Calculated properties

When perovskite SrZrO3 with 1 Al for Zr and 1 Ta for Zr in 8 formula units (lowest arrangement found, stress-free, space group P-1, pseudocubic axes a ≤ b ≤ c, single domain at 0 K and fixed strain) is calculated with DFT-LDA (remark: the same calculation in r2SCAN+rVV10 missed its lab check), the minimum principal static relative permittivity is 31.1, the intermediate principal static relative permittivity is 33.1 and the maximum principal static relative permittivity is 74.7.

We ran HISS on Ru on Zn's site in wurtzite ZnO (space group P63mc) (net spin 0 μB at charge +2 and 1 μB at charge +1, in a metastable form at charge +1) and found that its mass-weighted displacement ΔQ between charge states +2 and +1 is 2.42 amu^½ Å and its maximum atomic displacement between charge states +2 and +1 is 0.20 angstrom.